Computed values

[rev-vdW-DF2//r2SCAN+rVV10] hydroxylated α-cristobalite SiO₂(101) with 4.9 single silanols per nm², reaction O-Ni(C5H5)* + H2 → O-NiH* + CpH (co-reactant's ligand exchange; following O-H* + NiCp2 → O-Ni(C5H5)* + CpH; the grafted Ni is bonded to one O of the surface), 1.63 nm² slab cell (remark: r2SCAN+rVV10 missed its lab check on barriers; a spin crossing wasn't calculated): energy barrier measured from the adsorbed state = 0.55 eV, E_TS − E(separated reactants) = 0.47 eV, energy barrier of the reverse surface reaction, from adsorbed products = 0.79 eV, energetic span δE, max(E_j − E_i) with state j after state i, desorption included = 2.28 eV
[ωB97M-V//r2SCAN+rVV10] Ge(100)-(2×1), with one H on each dimer atom, reaction Ge-H* + MgCp2 → Ge-C5H5* + MgH(C5H5) (ligand's swap with surface hydrogen), 1.28 nm² cell (remark: not checked against measurements; no saddle was found): energy barrier measured from the adsorbed state = 1.82 eV, energetic span δE, max(E_j − E_i) with state j after state i, desorption included = 1.82 eV
[HSE06-D3(BJ)//r2SCAN+rVV10] clean Si(001)-(2×1) apart from the reaction site, reaction F* + H* → HF(g) (recombinative desorption) at facing atoms of two dimer rows (Si-F and Si-H), 2.36 nm² slab cell (remark: r2SCAN+rVV10 missed its lab check on barriers; a state with two lone dangling bonds may have a lower, spin-polarized form): E_a = 2.98 eV, energy barrier of the reverse surface reaction, from adsorbed products = 0.68 eV